First-principles data

Formula	Space group	Theory	Rigidity modulus [GPa]	E [GPa]	Poisson's ratio	Volumetric mass density [g/cc]	Bulk modulus [GPa]	Ranganathan–Ostoja-Starzewski anisotropy index
intermetallic Mg2PdAu	P4/mmm, No. 123	r²SCAN	34.3	92.2	0.34	8.81	98.2	2.8